We ran ωB97M-V//ωB97X-D3(BJ) on the gas-phase dissociation Ru(vtms)(CO)4⁻ → Ru(vtms)(CO)3⁻ (rearranged) + CO (vtms: vinyltrimethylsilane) (remark: not checked against measurements) and found that its energy of dissociation at 0 K is 0.23 eV.

When the gas-phase dissociation YCl2(OSiMe3)⁻ → YCl2⁻ + OSiMe3 is calculated with ωB97M-V//ωB97X-D3(BJ) (remark: not checked against measurements), the energy of dissociation at 0 K is 5.36 eV.

We ran ωB97M-V//ωB97X-D3(BJ) on the gas-phase dissociation Cu(nacnac)(OH2)⁺ → Cu(OH2) + nacnac⁺ (rearranged) (nacnac: N,N'-dimethyl-2,4-pentanediiminato) (remark: not checked against measurements; a structure keeps a stray imaginary mode) and found that its energy of dissociation at 0 K is 1.96 eV.

When the gas-phase dissociation W(O)Et4⁻ → W(O)Et3⁻ + C2H5 is calculated with ωB97M-V//ωB97X-D3(BJ) (remark: not checked against measurements), the energy of dissociation at 0 K is 2.76 eV.